## double perovskite barium holmium niobate
DFT (PBEsol) results
largest atomic spin magnetic moment: 3.837 Bohr magnetons

## Ga2 S1 Te1, Zn atom occupying a Ga lattice site (ZnGa) (next to 1 Ga, 1 S and 2 Te) in a sheet, 1 of 16 replaced
DFT (PBEsol) results
total spin moment per cell: 0.998 Bohr magnetons
largest atomic spin magnetic moment: 0.093 Bohr magnetons

## TaNb2WS8 in Imm2, neutral W-on-Nb antisite, 24-atom cell
rVV10 results
remark: doubtful: the cells may differ in a second way, such as a distortion that only some of them made, so their differences needn't come from the stated change
density of electronic states g(E) within roughly 0.4 eV on either side of the Fermi level: 0.540 states/eV per atom

## orthorhombic K2 Pd3 Se4 in Fmmm, orthorhombic, (110) slab, 8.2 Å slab
DFT (r2SCAN) results
γ_surf: 0.78 J m⁻²

## Mg5In2Ga in I4/mmm, (100) surface, 8.9 Å film
DFT (r2SCAN) results
γ_surf: 0.64 J m⁻²

## Mo1 S5 Se1 Ta2, neutral Se vacancy defect (VSe) in a sheet, pure-element reservoirs, 36-atom supercell
hybrid DFT (HSE06) results
remark: doubtful: it includes the strain energy of another functional's geometry
formation energy E_f: 1.80 eV

## trigonal Al2 C2 V3 W1 in P3m1, trigonal, (11-20) slab, 5.8 Å slab
DFT (PBEsol) results
density of electronic states g(E) within roughly 0.2 eV on either side of the Fermi level: 0.759 states/eV per atom

## orthorhombic triuranium octoxide in Cmcm, orthorhombic, Hf atom occupying a U lattice site (HfU) (site 1 of 3), 1 of 12 replaced
DFT (PBEsol) results
substitutional energy: -0.19 eV

## TaNb2Mo3 in Amm2
WC results
remark: doubtful: it includes the strain energy of another functional's geometry
E_form: -0.10 eV/atom

## monoclinic Au8 In3 La3 in C2/m, monoclinic, neutral In-on-La antisite (InLa) (18-fold site), pure-element reservoirs, 28-atom supercell
PET-OMat-S (machine-learned potential) results
formation energy E_f: 2.23 eV

## rhombohedral Co1 Fe5 Mn2 in R3m, rhombohedral
DFT (r2SCAN) results
elastic stiffness constant C33: 655.2 GPa
elastic stiffness constant C44: 146.1 GPa
Poisson's ratio from the Hill-averaged bulk and shear moduli: 0.268
polycrystalline longitudinal sound velocity: 7.637 km s⁻¹
polycrystalline shear wave velocity: 4.299 km s⁻¹
elastic Debye temperature θ_D: 660.0 K

## RuRhCo3 in Cm
PET-OMat-S (machine-learned potential) results
G_VRH: 110.0 GPa
Hill Young's modulus E_H: 247.0 GPa
Poisson's ratio from the Hill-averaged bulk and shear moduli: 0.123
polycrystalline longitudinal sound velocity: 4.921 km s⁻¹
polycrystalline shear wave velocity: 3.226 km s⁻¹
elastic Debye temperature θ_D: 460.0 K

## triclinic Au1 I4 O12 Rb1 in P1, triclinic, neutral Au self-interstitial (Au_{i}), 36-atom supercell
DFT (r2SCAN) results
total spin moment per cell: 1 Bohr magnetons
largest atomic spin magnetic moment: 0.516 Bohr magnetons

## monoclinic Cd1 Co2 Li4 Mg1 N4 in Pm, monoclinic
DFT (PBEsol) results
remark: not the ground state; doubtful: it relaxed to a cell whose proportions differ from the given one's by over 8%
density of electronic states g(E) within roughly 0.4 eV on either side of the Fermi level: 0.438 states/eV per atom
near-E_F spin polarization: -24.59 %
maximum zone-centre phonon frequency ω_max of the modelled cell: 601.6 1/cm
largest atomic spin magnetic moment: 1.827 Bohr magnetons
ΔH_mix relative to Li2MgCoN2 (R3m) and Li2CdCoN2 (R3m): 67.39 meV per atom

## YMn3Ga4O12 in Im-3
DFT (r2SCAN) results
remark: not the ground state; doubtful
average electron effective mass: 7.17 m_e

## Mn3FeNi2 in P4/mmm
PET-OMat-S (machine-learned potential) results
bulk elastic modulus: 135 GPa

## δ-Al3Ni2 in P-3m1, trigonal, (11-20) slab, 8.0 Å slab
r²SCAN+rVV10 results
work function: 4.85 eV

## orthorhombic Ge1 Si2 Sn1 in Pmm2, orthorhombic, neutral Sn vacancy defect (VSn) (next to 2 Ge and 2 Sn), pure-element reservoirs, 32-atom supercell
DFT (LDA) results
remark: doubtful: it includes the strain energy of another functional's geometry
formation energy E_f: 0.63 eV

## hexagonal W2 Zr1 in P6_3/mmc, hexagonal
rMS-RPBEl results
remark: doubtful: it includes the strain energy of another functional's geometry
E_form: -0.12 eV/atom

## tetragonal Fe1 Ge2 Mn1 Y1 in I-4m2, tetragonal, (100) slab, 3.9 Å slab
hybrid DFT (HSE06) results
net spin moment: 1.27 μ_B/atom

## orthorhombic Co1 Cu5 Y6 in Immm, orthorhombic, (001) slab, 21.6 Å slab
HSE12 results
density of electronic states g(E) within roughly 0.2 eV on either side of the Fermi level: 0.536 states/eV per atom

## monoclinic Ag2 In2 S1 Se3 in C2, monoclinic, O atom occupying a S lattice site (OS), 1 of 4 replaced
DFT (r2SCAN) results
lattice constant a: 12.91 angstrom
b-axis lattice constant: 6.127 angstrom
lattice parameter c: 5.973 angstrom
⟨d⟩ from the doped site to its 4 NNs: 2.234 angstrom
change in average atomic volume: -2.964 %

## Sc2IrCo in Fm-3m, neutral Co-on-Ir antisite, 32-atom cell, from the pure elements
r²SCAN+rVV10 results
formation energy E_f: 1.84 eV

## monoclinic Cl6 In1 Tl1 in C2, monoclinic
DFT (r2SCAN) results
remark: doubtful: it includes the strain energy of another functional's geometry
E_form: -1.14 eV/atom

## rhombohedral Ir3 Mg2 Ta2 in R-3m, rhombohedral
DFT (r2SCAN) results
lattice constant a: 4.434 angstrom
lattice parameter c: 21.71 angstrom

## rutile vanadium dioxide, Se atom occupying an O lattice site (Se_{O}), 6.25% Se-doped
r²SCAN+rVV10 results
density of electronic states g(E) within roughly 0.4 eV on either side of the Fermi level: 0.209 states/eV per atom
near-E_F spin polarization: 98.81 %
total spin moment per cell: 8 Bohr magnetons
largest atomic spin magnetic moment: 1.121 Bohr magnetons

## tetragonal Cu4 Hf1 Si8 Ti2 Zr1 in I4mm, tetragonal
DFT (r2SCAN) results
ρ: 6.076 g/cc
average nearest-neighbor distance: 2.504 angstrom
lattice constant a: 5.127 angstrom
lattice parameter c: 17.55 angstrom
mean nearest-neighbour (NN) distance of zirconium for a coordination number of 12: 2.859 angstrom
mean nearest-neighbour (NN) distance of hafnium for a coordination number of 12: 2.856 angstrom

## trigonal Cd2 Mg1 S6 Zn3 in P31m, trigonal, (10-10) slab, 17.6 Å slab
hybrid DFT (HSE06) results
calculated energy gap: 3.21 eV

## cotunnite hafnium oxide in Pnma, orthorhombic, Sn atom occupying a Hf lattice site (SnHf), 1 of 8 replaced
optB86b-vdW results
remark: doubtful: it includes the strain energy of another functional's geometry
substitutional energy: 6.31 eV

## NpSeO5 in P21/m, sheet, 1 layer
TM results
largest atomic spin magnetic moment: 1.097 Bohr magnetons

## rhombohedral Al3 B2 P5 in R3m, rhombohedral, Ga atom occupying an Al lattice site (GaAl) (site 2 of 3), 1 of 9 replaced
hybrid DFT (HSE06) results
calculated largest energy gap near the Fermi level: 1.588 eV
calculated E_LUMO − E_HOMO: 1.588 eV

## Sc2Fe3Al in P63/mmc, Zr substituting for Sc, 1 in 12
DFT (PBEsol) results
substitutional energy: -0.24 eV